baddeleyite-type HfO$_{2}$, nearest-neighbor S$_\text{O}$–W$_\text{Hf}$ pair, charge 0, spin 1, on the O site with 3 Hf at a mean 2.08 Å, about C1 symmetry, nucleus: W with 6 O at 2.07 to 2.18 Å and 1 S at 2.28 Å, part of the defect and with the most spin | DD-PBE0 on HSE06 geometries (remark: transition-metal guests' couplings missed their lab check; much of the isotropic part may be the PAW potential's error; the PAW potential made test molecules' isotropic parts too large; the orbital term is left out, and may be large; the isotropic part lacks core polarization) | A$_{iso}$(¹⁸³W): -180 MHz
HfZrO4 [Pc], W on Hf's site next to interstitial O, polar orthorhombic phase, Hf and Zr in alternate (001) planes, charge -2, spin 1, about C1 symmetry, nucleus: W with 7 O at 1.98 to 2.28 Å, part of the defect and with the most spin | DD-PBE0 on HSE06 geometries (remark: transition-metal guests' couplings missed their lab check; much of the isotropic part may be the PAW potential's error; the PAW potential made test molecules' isotropic parts too large; the orbital term is left out, and may be large; the isotropic part lacks core polarization) | A$_{iso}$(¹⁸³W): -165 MHz